Calculated properties

At the r2SCAN meta-GGA level, Zr2Ir3CuSi4 (P-4m2) (+3% biaxial strain in the (001) plane) shows a strain normal to the (001) plane of -4.253 %.